- KNa2Au3P2 (R-3m), +3% shear strain between [1-100] and [0001]: PBEsol lowest zone-center optical phonon frequency (negative if imaginary) 34.97 cm^-1